First-principles data

Crystal, System, Method, Calculated smallest direct gap [eV]
antifluorite dimagnesium carbide, "(110) surface plane, 11.5 Å film", r²SCAN, 0.800